tetragonal TiS2 (space group I41/amd), point defect Pd_{Ti}, 1/8 substitution by PBEsol => substitution energy 3.75 eV